{"formula": "self-standing TiO2(010) film of 4 cationic layers derived from the bulk brookite structure", "case": "indices in the a, b, c = 9.2, 5.4, 5.1 Å setting, adsorbate-free", "xc": "r2SCAN on r2SCAN+rVV10 geometries", "remark": "not checked against measurements; these methods wrongly put other TiO2 phases below rutile", "energy relative to bulk rutile (P42/mnm) [meV per cation]": 356.4, "parent-crystal energy referenced to the bulk P42/mnm rutile phase [meV per cation]": -28.7}